Calculated properties

When orthorhombic CaHfF<sub>6</sub> in Cmme is calculated with HSE06, the calculated electronic band gap is 9.5 eV.
When monoclinic BaAg<sub>2</sub>Bi<sub>2</sub>O<sub>6</sub> in C2/m is calculated with HSE06, the calculated electronic band gap is 0.0 eV.
We ran r²SCAN+rVV10 on K2Cd3Te4 in Pnma and found that its calculated electronic band gap is 2.0 eV. Experiment gives K2Cd3Te4 (phase not stated) a band gap of 2.26 eV.
We ran HSE06 on trigonal Nb<sub>3</sub>SeI<sub>3</sub>Cl<sub>4</sub> in P3m1 and found that its calculated electronic band gap is 1.6 eV.
We ran HSE06 on monoclinic Tl<sub>2</sub>InPu<sub>3</sub>O<sub>12</sub> in C2 and found that its calculated electronic band gap is 2.1 eV.
We ran HSE06 on monoclinic Ag<sub>2</sub>NiMnO<sub>4</sub> in P2/m and found that its calculated electronic band gap is 1.4 eV.
When rhombohedral CeAg3Cl8 in R-3m is calculated with HSE06, the calculated electronic band gap is 0.0 eV.
When monoclinic C<sub>12</sub>H<sub>22</sub>CaO<sub>14</sub> in C2 is calculated with HSE06, the calculated electronic band gap is 6.6 eV.
When monoclinic C<sub>6</sub>H<sub>12</sub>ClNO<sub>2</sub> in P2<sub>1</sub> is calculated with HSE06, the calculated electronic band gap is 6.6 eV.
When tetragonal Rb<sub>4</sub>FeTeCl<sub>12</sub> in P4/mmm is calculated with r²SCAN+U+rVV10, the calculated electronic band gap is 0.0 eV.
When orthorhombic Rb<sub>2</sub>LiLuSb<sub>2</sub> in Ibam is calculated with HSE06, the calculated electronic band gap is 1.7 eV.
We ran HSE06 on cubic PbS in Pm-3m and found that its calculated electronic band gap is 0.0 eV. Experimentally, PbS (rock salt) has a band gap of 0.4 eV (end member of PbS-SrS alloy series).
We ran r2SCAN on ScHf2Co in Pnma and found that its calculated electronic band gap is 0.0 eV.
We ran r2SCAN on tetragonal Mg<sub>2</sub>Ir<sub>5</sub>BeB<sub>2</sub> in P4/mbm and found that its calculated electronic band gap is 0.0 eV.
We ran r²SCAN+rVV10 on rhombohedral Rb<sub>3</sub>PaU<sub>3</sub>Se<sub>8</sub> in R-3m and found that its calculated electronic band gap is 0.1 eV.
We ran r2SCAN on tetragonal TiPd<sub>2</sub> in I4/mmm and found that its calculated electronic band gap is 0.0 eV.
We ran HSE06 on monoclinic C<sub>8</sub>H<sub>8</sub>CuN<sub>10</sub>O<sub>4</sub> in P2<sub>1</sub>/c and found that its calculated electronic band gap is 3.5 eV.
When rhombohedral SrSiF in R-3m is calculated with HSE06, the calculated electronic band gap is 0.8 eV.
When hexagonal CuF<sub>3</sub> in P6<sub>3</sub>22 is calculated with r2SCAN, the calculated electronic band gap is 1.6 eV.
When rhombohedral Yb<sub>6</sub>IrO<sub>12</sub> in R-3 is calculated with HSE06, the calculated electronic band gap is 1.7 eV.
We ran HSE06 on SrPb2NpO6 in R3 and found that its calculated electronic band gap is 3.4 eV.
When monoclinic Li<sub>2</sub>ScPaSe<sub>4</sub> in P2/m is calculated with HSE06, the calculated electronic band gap is 0.0 eV.
When monoclinic Ca<sub>3</sub>Ga<sub>4</sub>Ge<sub>6</sub> in C2/m is calculated with r2SCAN, the calculated electronic band gap is 0.0 eV.
We ran HSE06 on orthorhombic CsTlPb<sub>2</sub>Cl<sub>6</sub> in Amm2 and found that its calculated electronic band gap is 3.2 eV.
When orthorhombic Na<sub>2</sub>AgAlP<sub>2</sub> in Ibam is calculated with HSE06, the calculated electronic band gap is 1.8 eV.
When trigonal C<sub>4</sub>H<sub>8</sub>F<sub>4</sub>MoN<sub>2</sub>O<sub>4</sub>Zn in P3<sub>1</sub>21 is calculated with HSE06, the calculated electronic band gap is 4.4 eV.
We ran r²SCAN+rVV10 on trigonal TlPbTmCl<sub>6</sub> in P-31c (remark: 4f levels left out) and found that its calculated electronic band gap is 4.4 eV.
When orthorhombic Ag<sub>5</sub>In in Cmmm is calculated with r2SCAN, the calculated electronic band gap is 0.0 eV.
We ran HSE06 on orthorhombic ScVRh<sub>2</sub>Sb<sub>2</sub> in Pmn2<sub>1</sub> and found that its calculated electronic band gap is 0.8 eV.
We ran HSE06 on monoclinic CsKCN<sub>2</sub> in Cm and found that its calculated electronic band gap is 4.0 eV.
When monoclinic TlSrNbS<sub>4</sub> in P2<sub>1</sub>/m is calculated with HSE06, the calculated electronic band gap is 3.0 eV.
We ran HSE06 on orthorhombic NaHgOsO<sub>4</sub> in Cmcm and found that its calculated electronic band gap is 1.5 eV.